Simulation summary

Mn(SeO₃)₂ (P2₁/c)
functional: r2SCAN+rVV10
volume: 14 Å³ per atom

SmZn₄ (I4/mmm)
functional: PBE
remark: 4f moments left out
net moment: 0.0 μB per atom

RaCd₂As₂ (P-3m1)
functional: HSEsol
energy of formation: -0.7 eV per atom

RbCuSc₂Se₄ (Cmcm)
functional: r2SCAN+rVV10
mass that the first step gives off as Se: 7.1 %

L12 ZrRh3 (Pm-3m)
functional: r2SCAN
density: 10.95 g/cm³
cohesive energy: 6.24 eV/atom
states at Fermi level: 0.81 per eV per atom

Li₃PO₂F₄ (Ama2), compare: mixture
functional: RPBE
volume in RPBE: 14.58 Å³ per atom
formation energy in RPBE: -2.556 eV per atom

Li7SbS2 (Immm)
functional: PBE
energy of formation: -1.0 eV per atom

RbOH (P21/m)
functional: r2SCAN
volume: 17 Å³ per atom

Li₂AlCrO₄ (R-3m)
functional: r2SCAN+U
density: 3.87 g/cm³
energy above competing phases: 40 meV/atom

LiCrTiO₄ (Imma)
functional: r2SCAN+U
largest atomic moment: 2.41 μB
magnetisation: 0.00 T
lead of parallel spins over the best other order: -22 meV per magnetic atom

BaS2O7 (P1)
functional: HSE06
net moment: 0.0 μB per atom

BaAuGe3 (I4mm)
functional: PBE
energy of formation: -0.5 eV per atom